Simulation summary

With finite-field PBEsol, we obtain for those unreacted O-H bonds that were held in place (1 per cell) around the step O-SiMe3* + Al2Me6 → O-Al2Me5* + SiMe4 (earlier: SiMe3(NMe2) binds at O-H and loses NMe2 as HNMe2) on α-cristobalite SiO2(101) slab bearing 4.9 single silanols (≡Si-OH) per square nanometer of surface (1.6 nm² surface cell) (remark: not checked against measurements; each bond is taken as a local mode) a total IR absorption intensity of these bonds' stretches in the step's initial state (E-field along the surface normal) of 29 km/mol.
Calculations on those unreacted O-H bonds that were held in place (3 per cell) around the step O-H* + MoF6 → O-MoF5* + HF on hydroxylated monoclinic HfO2(-111), with 2.3 terminal OH and 2.3 bridging OH per nm² (1.3 nm² cell) with finite-field PBEsol (remark: not checked against measurements; other bonds also changed, which the equation doesn't show; each bond is taken as a local mode) yield a total IR absorption intensity of these bonds' stretches in the step's initial state (E-field along the surface normal) of 62 km/mol.
With finite-field PBEsol, we obtain for those unreacted Si-H bonds that were held in place (9 per cell) around the step SiH3CH3(g) → SiH2CH3* + H* (at two bonded surface atoms (bare Ge and bare Ge)) on otherwise H-passivated (110) surface of Si (1.3 nm² surface cell) (remark: not checked against measurements; each bond is taken as a local mode) a total IR absorption intensity of these bonds' stretches in the step's initial state (E-field along the surface normal) of 65 km/mol.
With finite-field PBEsol, we obtain for those unreacted O-H bonds that were held in place (2 per cell) around the step O-SiH2(NEt2)* + H2O → O-SiH2(OH)* + HNEt2 (earlier: SiH2(NEt2)2 binds at O-H and loses NEt2 as HNEt2) on amorphous InGaZnO4 with 6.9 OH per nm² (1.2 nm² cell) (remark: not checked against measurements; one small patch, and a learned potential made the glass; the product may have lower forms; each bond is taken as a local mode) a total IR int. of their str. modes (after step, out-of-plane E-field) of 23 km/mol.